hydroxylated (001) face of monoclinic-phase HfO2 bearing 7.6 bridging OH groups per square nanometer, surface O atom (bonded to H and 2 Hf, and to Hf of the adsorbate; level with the adsorbate-free surface's top heavy atom) beside the adsorbed product of the step O-Hf(C5H5)(NMe2)2* + H2O → O-Hf(C5H5)(NMe2)(OH)* + HNMe2 (earlier: HfCp(NMe2)3 binds at O-H and loses NMe2 as HNMe2), at a coverage of 0.95/nm²; r2SCAN+rVV10 (remark: the product may have lower forms); O-H bond distance: 0.96 Å; smallest bonded O–Hf distance: 2.18 Å; longest O–Hf bond: 2.26 Å; oxygen–hafnium bond distance to the adsorbate: 2.17 Å
ZnO(0001) (wurtzite, hydroxylated, 5.6 bridging OH/nm²), surface O atom (bonded to H and 2 Zn; 0.2 Å above the adsorbate-free surface's top heavy atom; one of 2 alike) beside the adsorbed product of the step O-H* + AlMe2(OiPr) → O-AlMe(OiPr)* + CH4, at a coverage of 0.92/nm²; r2SCAN+rVV10 (remark: the slab has an unscreened polarization field; the product may have lower forms); O-H bond distance: 0.96 Å; smallest bonded O–Zn distance: 2.04 Å; longest O–Zn bond: 2.05 Å
hydroxylated α-cristobalite SiO2(101) (single silanols, 4.9 OH/nm²), surface O atom (bonded to H and Si, and to Al of the adsorbate; 0.1 Å below the adsorbate-free surface's top heavy atom) beside the adsorbed product of the step O-AlEt2* → O-AlHEt* + CH2=CH2 (earlier: AlEt3 monomer binds at O-H and loses Et as C2H6), at a coverage of 0.61/nm²; r2SCAN+rVV10 (remark: the product may have lower forms); O-H bond distance: 0.97 Å; O-Si bond distance: 1.69 Å; oxygen–aluminum bond distance to the adsorbate: 1.99 Å
clean InP(110) slab, O atom (bonded to H and O) of intact adsorbed H2O2, at a coverage of 0.68/nm²; r2SCAN+rVV10 (remark: at best metastable, as a reacted form is lower); O-H bond distance: 0.99 Å; O–O bond length: 1.44 Å; height along the surface normal, measured from the adsorbate-free slab's topmost heavy atom: 1.9 Å
OH-terminated amorphous InGaZnO4 (6.9 OH nm⁻²), surface O atom (bonded to H and In, and to Sn of the adsorbate; donating an H bond to O; 0.2 Å above the adsorbate-free surface's top heavy atom) beside the adsorbed product of the step O-Sn(OMe)3* + H2O → O-Sn(OH)(OMe)2* + MeOH (earlier: Sn(OMe)4 monomer binds at O-H and loses OMe as MeOH), at a coverage of 0.86/nm²; r2SCAN+rVV10 (remark: one small patch, and a learned potential made the glass; the surface is metastable, as it has a lower form; the product may have lower forms); O-H bond distance: 1.00 Å; O-In bond distance: 2.24 Å; oxygen–tin bond distance to the adsorbate: 2.05 Å; H-to-acceptor separation in the H bond donated to oxygen: 1.66 Å
bare Cu(100), O atom (bonded to 2 H, and to Cu of the surface) of intact adsorbed H2O, coverage 0.99 per nm²; r2SCAN+rVV10; O-H bond distance: 0.97 Å; O–Cu(surf) bond length: 2.18 Å; height along the surface normal, measured from the adsorbate-free slab's topmost heavy atom: 2.3 Å
fluorinated bixbyite Y2O3(111) at a bridging F coverage of 3.1 nm⁻², surface O atom (bonded to H and 3 Y; 0.6 Å below the adsorbate-free surface's top heavy atom) beside reacted acetylacetone (enol) (split into C5H7O2 (on Y) and H (on O)), at a coverage of 0.52/nm²; r2SCAN+rVV10 (remark: other products may be lower); O-H bond distance: 0.97 Å; smallest bonded O–Y distance: 2.33 Å; longest O–Y bond: 2.48 Å
hydroxylated α-Al2O3(0001), with 15.3 bridging OH per nm², surface O atom (bonded to H and 2 Al, and to Zr of the adsorbate; donating 2 H bonds to O; level with the adsorbate-free surface's top heavy atom; one of 3 alike) beside intact adsorbed Zr(OMe)4, coverage 0.73 per nm²; r2SCAN+rVV10; O-H bond distance: 0.98 Å; smallest bonded O–Al distance: 1.86 Å; longest O–Al bond: 1.98 Å; oxygen–zirconium bond distance to the adsorbate: 2.43 Å; shortest donated H···O hydrogen-bond length: 2.07 Å
hydroxylated (001) face of monoclinic-phase ZrO2 bearing 7.5 bridging OH groups per square nanometer, surface O atom (bonded to H and 2 Zr; accepting an H bond from O, donating an H bond to O; 0.2 Å below the adsorbate-free surface's top heavy atom) beside reacted acetylacetone (enol) (split into C5H7O2 (on Zr) and H (on O)), at a coverage of 0.93/nm²; r2SCAN+rVV10 (remark: other products may be lower); O-H bond distance: 1.01 Å; smallest bonded O–Zr distance: 2.14 Å; longest O–Zr bond: 2.15 Å; H···A distance as acceptor A in O–H···A: 1.76 Å; H-to-acceptor separation in the H bond donated to oxygen: 1.60 Å
bare Al(111), O atom (in OH; bonded to H, and to 2 Al of the surface) of the adsorbed product of the step H2O → OH* + H* (H2O dissociates at a bond to H), coverage 0.91 per nm²; r2SCAN+rVV10 (remark: the product may have lower forms); O-H bond distance: 1.00 Å; O–Al(surf) bond length: 1.88 Å; height along the surface normal, measured from the adsorbate-free slab's topmost heavy atom: 1.2 Å
hydroxylated hexagonal La2O3(0001), with 10.0 OH per nm², O atom (in C4H13HfN2O; bonded to H and Hf; accepting an H bond from O) of the adsorbed product of the step O-Hf(NMe2)3* + H2O → O-Hf(NMe2)2(OH)* + HNMe2 (earlier: Hf(NMe2)4 binds at O-H and loses NMe2 as HNMe2), coverage 0.83 per nm²; r2SCAN+rVV10 (remark: one of several forms of this termination; the surface is metastable, as it has a lower form; the product may have lower forms); O-H bond distance: 0.96 Å; O-Hf bond distance: 2.08 Å; H···A distance as acceptor A in O–H···A: 1.99 Å; height along the surface normal, measured from the adsorbate-free slab's topmost heavy atom: 2.2 Å
hydroxylated bixbyite In2O3(111) surface with 3.4 bridging OH groups per nm², surface O atom (bonded to H and 2 In; donating an H bond to O; 0.6 Å below the adsorbate-free surface's top heavy atom) beside reacted SiMe3Cl (split into C3H9Si (on O) and Cl (on In)), at a coverage of 0.56/nm²; r2SCAN+rVV10 (remark: other products may be lower); O-H bond distance: 1.01 Å; O-In bond distance: 2.12 Å; H-to-acceptor separation in the H bond donated to oxygen: 1.51 Å